Q: What does r²SCAN give for a Ga atom (bonded to 4 O; 3.82 Å from the defect) at an O vacancy (charge +2; the missing O was bonded to 3 In and 1 Zn; nearest metals Zn at 1.7 Å, In at 2.2 Å, In at 2.3 Å, Ga at 3.1 Å and Ga at 3.3 Å) in a-InGaZnO4 (remark: not checked against measurements; a learned potential made the glass; includes a lasting rearrangement of the glass; without the cell's charged background, about 0.2 eV higher per unit of positive charge; with the core hole its sign may differ)?
A: The Ga 1s binding energy shift without final-state effects, relative to the Ga average in the defect-free film is 0.16 eV and the defect-induced initial-state shift in the Ga 1s binding energy of the same atom is -0.22 eV.